Calculated properties

Mg2Au3Bi (P4/mmm) / r2SCAN+SOC (remark: doubtful: it includes the strain energy of another functional's geometry) / enthalpy of formation: -0.35 eV per atom
trigonal NaSrLaBr6 (P3), neutral point defect Va_Br (next to 8 Br, 2 La, 1 Na and 1 Sr), 27 atoms per supercell / r2SCAN+D3(BJ) / net μ_spin per cell: 1 μ_B / maximum spin magnetic moment on a single atom: 0.233 μ_B
monoclinic MgGa4O7 (C2/c), point defect Zn_Mg, 1/4 substitution / PBEsol / computed max. energy gap near E_F: 2.538 eV / computed HOMO-LUMO energy gap ΔE_HL: 2.538 eV
cubic K2LiAlH6 (Fm-3m) / AM05 / enthalpy of formation: -0.23 eV per atom
trigonal Ca2CdI6 (P-31m) / HSE06+D3 / computed bandgap: 3.60 eV
tetragonal Ir5Ge7 (I4mm), point defect Fe_Ir (5-fold site), 1/15 substitution / HSE06 / near-Fermi-level density of states (DOS, window half-width ≈ 0.4 eV): 0.343 states/eV per atom
monoclinic Ba3Sr3Mg2 (C2/m) / r2SCAN / computed bandgap: 0.00 eV
tetragonal MgTiAu4(110) surface (P4/mmm), 7.2 Å thick layer / r2SCAN / surface energy per unit area: 1.08 J/m^2
orthorhombic Se (P212121), neutral point defect Va_Se (site 2 of 4), 32 atoms per supercell / rVV10 / computed max. energy gap near E_F: 1.063 eV / computed HOMO-LUMO energy gap ΔE_HL: 1.063 eV; vs experiment: undoped Se (P3121): band gap = 1.8 eV (0 K)
tetragonal LaAgOSe(101) surface (P4/nmm), 11.2 Å thick layer / HISS+SOC (remark: doubtful: it includes the strain energy of another functional's geometry) / surface energy per unit area: 0.78 J/m^2
CaVO3, (100) film, thickness ~8 Å, Se replacing the outermost O atoms / r2SCAN (remark: doubtful) / near-Fermi-level density of states (DOS, window half-width ≈ 0.2 eV): 0.175 states/eV per atom / spin polarisation of the electronic states near the Fermi level: 99.91 %
tetragonal ScMo2Al4 (I4/mmm) / SG4 (remark: doubtful: it includes the strain energy of another functional's geometry) / enthalpy of formation: -0.36 eV per atom
Ta2NbWC4 (R3m), (11-20) surface, 4.7 Å film / PET-OMAD-S (machine-learned potential) / surface energy per unit area: 3.23 J/m^2
monoclinic Ca3Mg7Ag4 (C2/m), point defect In_Mg (site 2 of 4), 1/21 substitution / PBEsol / substitutional energy: -0.39 eV
orthorhombic Ga4N3P (Pmn21), neutral point defect Va_N (site 2 of 2), supercell size: 32 atoms, reference: pure elements / PBEsol / ΔE_f: 2.53 eV
tetragonal La2AgSi2 (P4/mbm), neutral point defect B_i, supercell size: 30 atoms, reference: pure elements / LDA (remark: doubtful: it includes the strain energy of another functional's geometry) / ΔE_f: 0.38 eV
cubic K$_3$ReH$_6$ (Fm$\bar{3}$m), substitutional rubidium impurity at the potassium site (6-fold site), sublattice concentration 1/12 / PBEsol / substitutional energy: 0.24 eV
rhombohedral YAu4Zn3(10-10) surface (R-3m), 6.4 Å thick layer / r2SCAN / near-Fermi-level density of states (DOS, window half-width ≈ 0.2 eV): 0.380 states/eV per atom
SrNi2In2 (C2/m), (001) surface, 9.6 Å film / r2SCAN (remark: doubtful) / near-Fermi-level density of states (DOS, window half-width ≈ 0.2 eV): 0.753 states/eV per atom
LiLuC2O6 (R-3) / r2SCAN+rVV10 / computed max. energy gap near E_F: 5.188 eV / computed HOMO-LUMO energy gap ΔE_HL: 5.188 eV
monoclinic BaCuCoF6 (C2), neutral point defect Cu_i, 27 atoms per supercell / LC-ωPBE / computed HOMO-LUMO energy gap ΔE_HL: 5.757 eV / net μ_spin per cell: 11 μ_B / maximum spin magnetic moment on a single atom: 2.703 μ_B
tetragonal BeHgS2 (I-42d) / PBEsol / bulk modulus B: 77 GPa
monoclinic AgInSn3(110) surface (C2/m), 12.7 Å thick layer / r2SCAN+SOC / near-Fermi-level density of states (DOS, window half-width ≈ 0.2 eV): 0.365 states/eV per atom
monoclinic MgAu8Al2(110) surface (C2/m), 7.7 Å thick layer / PBEsol / vacuum work function: 4.97 eV